Calculated properties

Task: estimate the r2SCAN meta-GGA result for an extra Mg atom in ordinary-density amorphous SiO$_{2}$ built by bond switching (total cell charge 0, mean over cells of the lowest-energy site) (remark: not checked against measurements; the glass is a bond-switching model).
Answer: solution energy referenced to bulk Mg 0.55 eV and solution energy referenced to the isolated Mg atom -1.16 eV

Task: estimate the r2SCAN+rVV10 on rescaled r2SCAN geometries result for an interstitial S atom in scandium trialuminide (Al$_{3}$Sc) (Pm$\bar{3}$m) (minimum-energy position, S with 5-fold Al coordination, matrix Al forced off lattice sites, for H$_{2}$S decomposing to dissolved S and free H$_{2}$) (remark: not checked against measurements).
Answer: solution energy without ZPE correction 2.14 eV and E$_{sol}$ incl. r2SCAN ZPE 2.04 eV